α-quartz SiO2 (space group P3221), C on O's site, charge 0, spin 1, about C1 symmetry, nucleus: O with 2 Si at 1.61 Å, 3.3 Å from the atom with the most spin; HSE06 hybrid DFT; isotropic ¹⁷O hyperfine coupling a -2.72 MHz; axial ¹⁷O hyperfine coupling b (A∥ = a + 2b) -0.79 MHz; quadrupole coupling eQVzz/h of ¹⁷O -5.44 MHz; field-gradient asymmetry η 0.21; net spin on the atom (in its Voronoi cell) 0.012 electrons; net s spin on the atom (in its PAW sphere) 0.001 electrons
monoclinic HfO2 (space group P21/c), interstitial Ni, charge +1, spin 1/2, about Ci symmetry, nucleus: O with 1 Ni at 1.98 Å and 3 Hf at 2.09 to 2.17 Å, 1.98 Å from the atom with the most spin, mean of 2 alike; r2SCAN on HSE06 geometries (remark: in a test radical the isotropic part was over 25% off the all-electron value); isotropic ¹⁷O hyperfine coupling a -28.1 MHz; axial ¹⁷O hyperfine coupling b (A∥ = a + 2b) -8.09 MHz